{"formula": "amorphous multicomponent oxide with In, Ga and Zn cations in a mole ratio of 2:1:3", "case": "O atom (bonded to 1 In, 1 Ga and 2 Zn; 3.21 Å from the defect) at interstitial H (charge +1; as a hydroxyl; nearest metals Zn at 2.4 Å, Zn at 2.5 Å, In at 2.5 Å, Ga at 2.7 Å and In at 2.7 Å)", "xc": "r²SCAN", "remark": "such values missed their lab check; a learned potential made the glass; includes a lasting rearrangement of the glass", "quadrupole coupling C_Q of ¹⁷O [MHz]": 1.66, "field-gradient asymmetry η": 0.67}
{"formula": "amorphous In-Ga oxide (In:Ga = 1:2)", "case": "O atom (bonded to 3 Ga; 3.66 Å from the defect) (the higher in coupling of 2 such) at interstitial H (charge -1; as a hydroxyl; nearest metals Ga at 2.4 Å, Ga at 2.4 Å, Ga at 2.5 Å, Ga at 2.7 Å and In at 2.9 Å)", "xc": "r²SCAN", "remark": "such values missed their lab check; a learned potential made the glass; metals trap two of the electrons, and in HSE06 such forms are almost never as stable as charge +1; includes a lasting rearrangement of the glass", "quadrupole coupling C_Q of ¹⁷O [MHz]": 5.72, "field-gradient asymmetry η": 0.07}
{"formula": "amorphous-phase Ga2O3", "case": "O atom (bonded to 3 Ga; 3.01 Å from the defect) at interstitial H (charge -1; as H on metal; nearest metals Ga at 1.6 Å, Ga at 2.8 Å, Ga at 2.9 Å, Ga at 3.0 Å and Ga at 3.2 Å)", "xc": "LAK on r2SCAN geometries", "remark": "such values missed their lab check; a learned potential made the glass; usually not the lowest form at this charge", "quadrupole coupling C_Q of ¹⁷O [MHz]": 4.10}
{"formula": "amorphous InGaZnO4 (cooled at 3 K/ps)", "case": "O atom (bonded to 1 In and 3 Zn; 3.33 Å from the defect) at interstitial H (charge -1; as H on metal; nearest metals Ga at 1.8 Å, In at 1.9 Å, Ga at 2.6 Å, In at 2.8 Å and Zn at 3.5 Å)", "xc": "LAK on r2SCAN geometries", "remark": "such values missed their lab check; a learned potential made the glass; usually not the lowest form at this charge; includes a lasting rearrangement of the glass", "quadrupole coupling C_Q of ¹⁷O [MHz]": -3.22}
{"formula": "amorphous Ga-Zn oxide (Ga:Zn = 1:5)", "case": "O atom (bonded to 1 Ga and 2 Zn at 1.81 to 2.00 Å), defect-free, quenched sample 5", "xc": "LAK on r2SCAN geometries", "remark": "such values missed their lab check; a learned potential made the glass; the sign means little, as η is near 1", "quadrupole coupling C_Q of ¹⁷O [MHz]": -3.65}
{"formula": "amorphous In-Ga-Zn oxide (In:Ga:Zn = 3:2:1)", "case": "O atom (bonded to 2 In and 2 Ga; 3.92 Å from the defect) at an O vacancy holding one H (charge +1; as H on metal; the missing O was bonded to 2 In and 2 Ga; nearest metals Ga at 1.8 Å, Ga at 2.1 Å, In at 2.5 Å, In at 2.6 Å and In at 3.6 Å)", "xc": "r²SCAN", "remark": "such values missed their lab check; a learned potential made the glass", "quadrupole coupling C_Q of ¹⁷O [MHz]": -3.00, "field-gradient asymmetry η": 0.44}
{"formula": "amorphous In-Ga oxide (In:Ga = 1:1)", "case": "O atom (bonded to 2 Ga; 3.19 Å from the defect) at interstitial H (charge -1; as a hydroxyl; nearest metals Ga at 2.6 Å, In at 2.6 Å, In at 2.6 Å, Ga at 3.1 Å and In at 3.2 Å)", "xc": "HSE06 on r2SCAN geometries", "remark": "such values missed their lab check; a learned potential made the glass; it may ionize in a larger cell; metals trap two of the electrons, and in HSE06 such forms are almost never as stable as charge +1; includes a lasting rearrangement of the glass", "quadrupole coupling C_Q of ¹⁷O [MHz]": -4.97}
{"formula": "amorphous Ga-Zn oxide (Ga:Zn = 2:1)", "case": "O atom (bonded to 1 Ga and 2 Zn at 1.81 to 1.95 Å), defect-free, quenched sample 5", "xc": "r2SCAN with semicore states", "remark": "such values missed their lab check; a learned potential made the glass", "quadrupole coupling C_Q of ¹⁷O [MHz]": 4.52}
{"formula": "amorphous multicomponent oxide with In, Ga and Zn cations in a mole ratio of 1:2:1", "case": "O atom (bonded to 1 In and 2 Ga; 2.82 Å from the defect) at an O vacancy (charge +2; the missing O was bonded to 1 In, 1 Ga and 1 Zn; nearest metals Ga at 1.9 Å, Zn at 2.1 Å, In at 3.0 Å, In at 3.1 Å and In at 3.4 Å)", "xc": "LAK on r2SCAN geometries", "remark": "such values missed their lab check; a learned potential made the glass; the structure isn't a minimum in HSE06; includes a lasting rearrangement of the glass", "quadrupole coupling C_Q of ¹⁷O [MHz]": 5.51}
{"formula": "amorphous In-Zn oxide (In:Zn = 1:2)", "case": "O atom (bonded to 1 In and 2 Zn at 1.94 to 2.10 Å), defect-free, quenched sample 6", "xc": "r2SCAN with semicore states", "remark": "such values missed their lab check; a learned potential made the glass", "quadrupole coupling C_Q of ¹⁷O [MHz]": 3.56}
{"formula": "amorphous multicomponent oxide with In, Ga and Zn cations in a mole ratio of 1:4:1", "case": "O atom (bonded to 1 In, 1 Ga and 1 Zn; 3.41 Å from the defect) at an O vacancy holding two H (charge +2; as one H on metal and a hydroxyl; the missing O was bonded to 1 In, 1 Ga and 1 Zn; nearest metals Ga at 2.0 Å, In at 2.2 Å, Zn at 2.2 Å, Ga at 3.2 Å and Ga at 3.8 Å)", "xc": "LAK on r2SCAN geometries", "remark": "such values missed their lab check; a learned potential made the glass", "quadrupole coupling C_Q of ¹⁷O [MHz]": 5.49}
{"formula": "non-crystalline In-Zn oxide of metal composition In:Zn = 1:3", "case": "O atom (bonded to 1 In and 3 Zn; 3.00 Å from the defect) at an O vacancy with one H 3.4 Å away (charge -1; as H on metal; the missing O was bonded to 4 Zn; the metals nearest to the vacant site are In at 1.8 Å, Zn at 1.9 Å, Zn at 1.9 Å, Zn at 2.7 Å and Zn at 3.1 Å)", "xc": "HSE06 on r2SCAN geometries", "remark": "such values missed their lab check; a learned potential made the glass; it may ionize in a larger cell; metals trap two of the electrons, and in HSE06 such forms are almost never as stable as charge +1", "quadrupole coupling C_Q of ¹⁷O [MHz]": 2.20}
{"formula": "amorphous multicomponent oxide with In, Ga and Zn cations in a mole ratio of 3:1:1", "case": "O atom (bonded to 4 In; 2.32 Å from the defect) at an O vacancy holding one H (charge +1; as H on metal; the missing O was bonded to 4 In; nearest metals In at 2.1 Å, In at 2.3 Å, In at 2.3 Å, In at 2.5 Å and In at 3.1 Å)", "xc": "LAK on r2SCAN geometries", "remark": "such values missed their lab check; a learned potential made the glass", "quadrupole coupling C_Q of ¹⁷O [MHz]": 1.27}
{"formula": "amorphous In-Ga-Zn oxide (In:Ga:Zn = 2:1:1)", "case": "O atom (bonded to 1 In and 3 Zn; 2.50 Å from the defect) at an O vacancy holding one H (charge -1; as H on metal; the missing O was bonded to 1 In, 1 Ga and 1 Zn; nearest metals Zn at 1.5 Å, Ga at 1.8 Å, In at 2.0 Å, Ga at 2.7 Å and Zn at 3.5 Å)", "xc": "r²SCAN", "remark": "such values missed their lab check; a learned potential made the glass; the structure isn't a minimum in HSE06; it may ionize in a larger cell; metals trap two of the electrons, and in HSE06 such forms are almost never as stable as charge +1", "quadrupole coupling C_Q of ¹⁷O [MHz]": -2.52, "field-gradient asymmetry η": 0.18}
{"formula": "non-crystalline In-Zn oxide of metal composition In:Zn = 2:1", "case": "O atom (bonded to 3 In and 1 Zn; 3.72 Å from the defect) at an O vacancy (charge +2; the missing O was bonded to 3 In and 1 Zn; nearest metals Zn at 2.1 Å, In at 2.4 Å, In at 2.5 Å, In at 3.0 Å and Zn at 3.7 Å)", "xc": "r²SCAN", "remark": "such values missed their lab check; a learned potential made the glass; includes a lasting rearrangement of the glass", "quadrupole coupling C_Q of ¹⁷O [MHz]": 4.55, "field-gradient asymmetry η": 0.41}
{"formula": "non-crystalline In-Ga oxide of metal composition In:Ga = 1:5", "case": "O atom (bonded to 1 In and 2 Ga at 1.81 to 2.09 Å), defect-free, melt-quenched sample 4", "xc": "r2SCAN with semicore states", "remark": "such values missed their lab check; a learned potential made the glass", "quadrupole coupling C_Q of ¹⁷O [MHz]": 6.43}
{"formula": "amorphous In-Ga oxide (In:Ga = 3:1)", "case": "O atom (bonded to 2 In and 2 Ga; 2.92 Å from the defect) at an O vacancy (charge 0; the missing O was bonded to 3 In; nearest metals In at 1.6 Å, In at 2.2 Å, In at 2.6 Å, In at 2.8 Å and Ga at 3.0 Å)", "xc": "HSE06 on r2SCAN geometries", "remark": "such values missed their lab check; a learned potential made the glass", "quadrupole coupling C_Q of ¹⁷O [MHz]": 3.40}
{"formula": "amorphous In-Ga-Zn oxide (In:Ga:Zn = 2:1:2)", "case": "O atom (neighbours Ga at 1.92 Å (which has 5 O), Zn at 2.03 Å (4 O), In at 2.19 Å (4 O), In at 2.27 Å (6 O); 2.66 Å from the defect) at an O vacancy holding two H (charge 0; as two H on metals; the missing O was bonded to 1 In, 1 Ga and 1 Zn; nearest metals Ga at 1.7 Å, Zn at 2.1 Å, In at 2.2 Å, Zn at 3.4 Å and Ga at 3.5 Å)", "xc": "r²SCAN", "remark": "such values missed their lab check; a learned potential made the glass", "quadrupole coupling C_Q of ¹⁷O [MHz]": 2.23, "field-gradient asymmetry η": 0.81}
{"formula": "non-crystalline In-Ga oxide of metal composition In:Ga = 2:1", "case": "O atom (bonded to 2 In and 1 Ga; 3.58 Å from the defect) at an O vacancy with one H 4.4 Å away (charge +1; as H on metal; the missing O was bonded to 1 In and 2 Ga; the metals nearest to the vacant site are Ga at 2.1 Å, Ga at 2.5 Å, In at 2.7 Å, In at 3.1 Å and Ga at 3.2 Å)", "xc": "LAK on r2SCAN geometries", "remark": "such values missed their lab check; a learned potential made the glass", "quadrupole coupling C_Q of ¹⁷O [MHz]": 3.82}
{"formula": "amorphous In-Ga-Zn oxide (In:Ga:Zn = 10:1:1)", "case": "O atom (neighbours Ga at 1.88 Å (which has 5 O), Zn at 1.93 Å (4 O), In at 2.13 Å (5 O); 1.88 Å from the defect) at an O vacancy (charge +2; the missing O was bonded to 2 In and 1 Zn; nearest metals Zn at 2.2 Å, In at 2.3 Å, In at 2.9 Å, Ga at 3.0 Å and In at 3.6 Å)", "xc": "HSE06 on r2SCAN geometries", "remark": "such values missed their lab check; a learned potential made the glass", "quadrupole coupling C_Q of ¹⁷O [MHz]": 3.97, "field-gradient asymmetry η": 0.44}
{"formula": "amorphous multicomponent oxide with In, Ga and Zn cations in a mole ratio of 1:3:6", "case": "O atom (bonded to 1 In and 2 Zn; 3.44 Å from the defect) at interstitial H (charge -1; as a hydroxyl; nearest metals Ga at 2.3 Å, Zn at 2.3 Å, Zn at 2.6 Å, Zn at 2.7 Å and Zn at 2.8 Å)", "xc": "LAK on r2SCAN geometries", "remark": "such values missed their lab check; a learned potential made the glass; metals trap two of the electrons, and in HSE06 such forms are almost never as stable as charge +1", "quadrupole coupling C_Q of ¹⁷O [MHz]": 4.44}
{"formula": "amorphous In-Ga-Zn oxide (In:Ga:Zn = 1:1:4)", "case": "O atom (bonded to 1 In and 3 Zn; 3.01 Å from the defect) at interstitial H (charge -1; as H on metal; nearest metals Zn at 1.6 Å, Zn at 1.7 Å, In at 2.9 Å, In at 2.9 Å and Zn at 3.0 Å)", "xc": "HSE06 on r2SCAN geometries", "remark": "such values missed their lab check; a learned potential made the glass; usually not the lowest form at this charge", "quadrupole coupling C_Q of ¹⁷O [MHz]": -2.19}
{"formula": "non-crystalline In-Zn oxide of metal composition In:Zn = 5:1", "case": "O atom (bonded to 4 In at 2.10 to 2.25 Å), defect-free, melt-quenched sample 7", "xc": "r2SCAN with semicore states", "remark": "such values missed their lab check; a learned potential made the glass", "quadrupole coupling C_Q of ¹⁷O [MHz]": 0.80}
{"formula": "non-crystalline Ga-Zn oxide of metal composition Ga:Zn = 1:1", "case": "O atom (bonded to 1 Ga and 2 Zn; 3.38 Å from the defect) at an O vacancy (charge +2; the missing O was bonded to 2 Ga and 2 Zn; nearest metals Ga at 2.2 Å, Zn at 2.4 Å, Zn at 2.5 Å, Ga at 2.6 Å and Ga at 3.2 Å)", "xc": "r²SCAN", "remark": "such values missed their lab check; a learned potential made the glass", "quadrupole coupling C_Q of ¹⁷O [MHz]": 4.03, "field-gradient asymmetry η": 0.10}